Compound & System & Theory & Remark & Quadrupole coupling C_Q of ¹¹⁵In [MHz] & Field-gradient asymmetry η \\
\hline
non-crystalline In-Zn oxide of metal composition In:Zn = 2:1 & In atom (bonded to 6 O at 2.11 to 2.33 Å), defect-free, quenched sample 7 & r²SCAN & such values missed their lab check, which had only other elements; a learned potential made the glass & 191 & 0.70 \\